- ZrSnO4 (space group P2/c), element: Zr: harmonic phonons in HSE06 (as a correction to r2SCAN's) HSE06 rms displacement of Zr along one axis at 0 K 0.0327 Å, HSE06 rms displacement of Zr along one axis at 298 K 0.06 Å